Computed values

compound & case & theory & remark & result \\
\hline
amorphous Al2O3 with 7.2 OH per nm² & reaction O-H* + SiMe2(C2H4CF3)(NMe2) → O-SiMe2(C2H4CF3)* + HNMe2 (SiMe2(C2H4CF3)(NMe2) = (dimethylamino)dimethyl(3,3,3-trifluoropropyl)silane), 1.11 nm² cell & HSE06-D3(BJ)//r2SCAN+rVV10 & not checked against measurements; one patch of a glass that a learned potential made; the slab has a lower form & reaction energy from the separated reactants to the separated products -1.23 eV \\
clean (0001) surface of ruthenium & reaction [C2H5O]* + Ru(EtCp)2 → EtCp* + [C2H5O]Ru(EtCp) (Ru(EtCp)2 = bis(ethylcyclopentadienyl)ruthenium) at a full inhibitor layer of ethanol (bound by EtOH → C2H5O* + ½ H2; 5.7 per nm²), 1.57 nm² cell & r2SCAN+rVV10 & not checked against measurements; the separated products may be too high & reaction energy from the separated reactants to the separated products 2.63 eV \\
AlCl2I* ⟶ AlClI* + Cl* at the Al-terminated (110) facet of γ-phase TiAl & - & rev-vdW-DF2 & this method puts whole depositions too far uphill & energy change of the surface reaction, each species adsorbed on its own 0.12 eV \\
CF$_{2}$O* dissociation to CF$_{2}$* + O* at the (110) surface of molybdenum & - & optB88-vdW//rev-vdW-DF2 & not checked against measurements & energy change of the surface reaction, each species adsorbed on its own -1.04 eV \\
formation of Al(N(CH$_{3}$)$_{3}$)* and H* from AlH(N(CH$_{3}$)$_{3}$)* on the (111) face of copper & - & RPBE//rev-vdW-DF2 & this method puts whole depositions too far uphill & energy change of the surface reaction, each species adsorbed on its own 0.14 eV \\
Si$_{30}$B$_{8}$O$_{72}$ model of borosilicate glass with four B for every 15 Si & reaction B-O + H2O → B-OH + H-O of one molecule with one B-O bond, at one 1.36 Å bond picked as typical, with the attacked B bonded to 3 O, and the leaving O to 1 B and 1 Si at an angle of 150° to the bond & r2SCAN on r2SCAN+rVV10 geometries & the same calculation in r2SCAN+rVV10 missed its lab check on reaction energies; the glass is a bond-switching model & energy change on reaction, starting from the free gas and the gas-free glass (negative when favoured) -0.13 eV \\
OH-terminated amorphous SiO$_{2}$ (4.1 OH/nm²) & reaction O-H* + O-Si(SiCl3)Cl2* → (O)2Si(SiCl3)Cl* + HCl (later ligand exchange; following O-H* + Si2Cl6 → O-Si(SiCl3)Cl2* + HCl; the grafted Si is bonded to one O of the surface; SiCl3 = trichlorosilyl), 1.45 nm² cell & rev-vdW-DF2//r2SCAN+rVV10 & not checked against measurements; one patch of a glass that a learned potential made & energy change of reaction to the separated products at the most favorable site identified 0.80 eV \\
reaction CH$_{2}$CHCH(a) → CHCHCH(a) + H(a) on RhSi(011) in the MnP structure with Si termination (axes b < a < c) & - & r2SCAN+rVV10//rev-vdW-DF2 & not checked against measurements & energy change of the surface reaction, each species adsorbed on its own 0.20 eV \\